[HSE06] Au2Ba5Rh(010) slab in Pbam, t_film = 13.4 Å: DOS near E_F (about ±0.2 eV) = 0.705 states/eV per atom
[HSE06] In2AlF6 in C2/m, (010) surface, 14.5 Å film: DOS near E_F (about ±0.2 eV) = 0.046 states/eV per atom
[mBEEF] CaPd5Sc4, (110) film, ~9 Å thick, indexed on the ordered crystal's axes: DOS near E_F (about ±0.2 eV) = 0.588 states/eV per atom
[LDA] AlS2Sn(100) slab in I4/mcm, t_film = 11.7 Å (remark: doubtful): DOS near E_F (about ±0.2 eV) = 0.262 states/eV per atom
[MS-PBEl] Cu3In(0001) slab in P63/mmc, t_film = 10.7 Å: DOS near E_F (about ±0.2 eV) = 0.353 states/eV per atom
[HSE06] Ag7Cu2(10-11) slab in R-3, t_film = 8.3 Å: DOS near E_F (about ±0.2 eV) = 0.236 states/eV per atom
[GGA-PBEsol] Ag2AuPt(11-20) slab in P-6m2, t_film = 5.6 Å: DOS near E_F (about ±0.2 eV) = 0.525 states/eV per atom
[HSE06] AlCoTi(001) slab in Cmcm, t_film = 8.0 Å: DOS near E_F (about ±0.2 eV) = 0.529 states/eV per atom
[r²SCAN] Ag2PdSn(11-20) slab in P-6m2, t_film = 9.0 Å: DOS near E_F (about ±0.2 eV) = 0.474 states/eV per atom
[optB86b-vdW+SOC] AsNpTe(100) slab in P4/nmm, t_film = 8.1 Å: DOS near E_F (about ±0.2 eV) = 1.900 states/eV per atom, largest on-site spin moment = 3.435 μ_B, largest magnitude of the atomic orbital moment μ_L = 3.762 μ_B
[r²SCAN] As2In3P(10-10) slab in P-3m1, t_film = 13.7 Å: DOS near E_F (about ±0.2 eV) = 0.457 states/eV per atom
[r²SCAN] RhSn2, (101) film, ~11 Å thick, outermost Sn replaced by Ge: DOS near E_F (about ±0.2 eV) = 0.511 states/eV per atom
[v2-sregTM] Al6Cu3Sr2(10-10) slab in P-62m, t_film = 20.1 Å (remark: doubtful): DOS near E_F (about ±0.2 eV) = 0.349 states/eV per atom
[r²SCAN] Ni2Ta3 in I4/mmm: DOS near E_F (about ±0.2 eV) = 0.697 states/eV per atom
[HSE06] AlF6K2, (10-10) film, thickness ≈ 10 Å, indices referred to the ordered cell, Na substituted for the outermost K: DOS near E_F (about ±0.2 eV) = 0.421 states/eV per atom
[r²SCAN] Ag3Te in I4/mmm, (100) surface, 10.7 Å film: DOS near E_F (about ±0.2 eV) = 0.155 states/eV per atom
[r²SCAN+rVV10] Ga3NiSi2Y3(10-10) slab in P-62m, t_film = 17.6 Å: DOS near E_F (about ±0.2 eV) = 0.409 states/eV per atom
[SG4] Ba2PtSi in Amm2: DOS near E_F (about ±0.2 eV) = 0.560 states/eV per atom
[GGA-PBEsol] IrNi3Se8 in P-3m1, sheet, 2-layer-thick film: DOS near E_F (about ±0.2 eV) = 0.417 states/eV per atom
[mBEEF] HfNNb2(100) slab in P4/nmm, t_film = 4.9 Å: DOS near E_F (about ±0.2 eV) = 0.719 states/eV per atom
[GGA-PBEsol] Al2Cu2Ni, (0001) film, thickness ≈ 10 Å, indices referred to the ordered cell, Mg substituted for the outermost Al: DOS near E_F (about ±0.2 eV) = 0.625 states/eV per atom
[r²SCAN] Al5Ni(10-10) slab in P-3m1, t_film = 4.9 Å (remark: doubtful): DOS near E_F (about ±0.2 eV) = 0.439 states/eV per atom
[PBEsol+SOC] Fe3Pd5(110) slab in P4/mmm, t_film = 3.8 Å: DOS near E_F (about ±0.2 eV) = 1.046 states/eV per atom, largest on-site spin moment = 3.170 μ_B, largest magnitude of the atomic orbital moment μ_L = 0.054 μ_B
[HSE06] Ag3Al2Ga(010) slab in Pmmn, t_film = 17.5 Å (remark: doubtful): DOS near E_F (about ±0.2 eV) = 0.185 states/eV per atom
[LDA] ordered W0.6Mo0.4(0001) slab in R-3m, t_film = 13.6 Å: DOS near E_F (about ±0.2 eV) = 0.650 states/eV per atom
[HISS] MnNb5 in P4/mmm: DOS near E_F (about ±0.2 eV) = 0.779 states/eV per atom
[GGA-PBEsol] ThRuSi3 in I4mm, (100) surface, 4.2 Å film: DOS near E_F (about ±0.2 eV) = 0.673 states/eV per atom
[rev-vdW-DF2] Ni2Si in Pmmn: DOS near E_F (about ±0.2 eV) = 0.387 states/eV per atom
[HISS] rock salt scandium monoselenide(110) slab in Fm-3m, t_film = 15.3 Å: DOS near E_F (about ±0.2 eV) = 0.490 states/eV per atom
[r²SCAN] FeGe4NiY2(010) slab in Amm2, t_film = 8.2 Å: DOS near E_F (about ±0.2 eV) = 0.589 states/eV per atom
[r²SCAN] SnAs (tin monoarsenide) in I4mm, (100) surface, t_film = 7.9 Å: DOS near E_F (about ±0.2 eV) = 0.441 states/eV per atom
[r²SCAN+SOC] CN2Nb2Zr(10-10) slab in P-3m1, t_film = 5.5 Å: DOS near E_F (about ±0.2 eV) = 0.466 states/eV per atom